Calculated properties

Calculations on TiNiRh2 (P4/mmm, #123) with r2SCAN yield a mean atomic volume of 13.1 Å^3/atom.
Calculations on FeSiB (Cmcm, #63) with r2SCAN yield a mean atomic volume of 10.0 Å^3/atom.
With HSE06, we obtain for YCrGeO5 (Pbam) a mean atomic volume of 11.0 Å^3/atom.
Calculations on In3GaAl8Sb12 (P1, #1) with HSEsol yield a mean atomic volume of 29.8 Å^3/atom.
With LDA, we obtain for ZrGe2O6 (Pbcn, #60) a mean atomic volume of 9.7 Å^3/atom.
With r2SCAN, we obtain for Pt31IrS32 (Immm, #71) a mean atomic volume of 18.6 Å^3/atom.
With r2SCAN, we obtain for UHfN2 (I41/amd, #141) a mean atomic volume of 13.1 Å^3/atom.
With r2SCAN, we obtain for CrZrVTe4 (Cm, #8) a mean atomic volume of 26.5 Å^3/atom.
Calculations on TaRuB (Pmma) with r2SCAN+rVV10 yield a mean atomic volume of 12.0 Å^3/atom.
With r2SCAN, we obtain for barium hexafluorohafnate (Cmme, #67) a mean atomic volume of 14.8 Å^3/atom.
With r2SCAN, we obtain for Ta16SiC8As7 (P-6m2, #187) a mean atomic volume of 14.1 Å^3/atom.
With r2SCAN+rVV10, we obtain for CrSb3C8N8H20F24 (P1, #1) a mean atomic volume of 10.4 Å^3/atom.